When Sb2AlP3 (space group I-4m2) is calculated with PET-OMat-S (machine-learned potential), the V/N is 26.0 Å^3/atom.

We ran PET-OMat-S (machine-learned potential) on BaLiF3 (space group Pm-3m) and found that its V/N is 13.3 Å^3/atom.